First-principles data

interstitial gallium near the interface between amorphous Al2O3 and the underlying amorphous InGa3Zn2O8, 6.7 Å into the amorphous InGa3Zn2O8 from interface 1, bonded to 5 O at charge +3; HISS (remark: one site in one model; shallow levels aren't counted; includes a wider rearrangement of the stack; the defect moves or rebonds away from this site); stable charge state across the a-InGa3Zn2O8 band gap: 3 e